DFT results

Formula	Symmetry	Functional	Remark	Formation energy from the elements [eV atom⁻¹]
V2MoCo9	P-3m1, No. 164	optB86b-vdW	doubtful: it includes the strain energy of another functional's geometry	-0.16
Ti2Nb2Ru	R-3m, No. 166	LDA	-	-0.21